According to r²SCAN+rVV10, an unsupported 8-cation-layer (101) slab cleaved from ferroelectric o-Hf0.5Zr0.5O2 (Pca21) (polar axis c, Hf and Zr in alternate planes, at -3% biaxial strain, with 1 × (OH⁻ added on the positive face and H⁺ added on the negative face) per 35 Å² cell) (remark: not checked against measurements) has a mean bond length of O bound to 2 cations (at the polarization's positive face) of 2.00 Å, a mean Bader charge of O bound to 2 cations (at the polarization's positive face) of -1.27 e, a mean bond length of O bound to 3 cations (at the polarization's positive face) of 2.18 Å, a mean Bader charge of O bound to 3 cations (at the polarization's positive face) of -1.33 e, a mean bond length of OH bound to 2 cations (at the polarization's positive face) of 2.21 Å and a mean Bader charge of OH bound to 2 cations (at the polarization's positive face) of -0.69 e.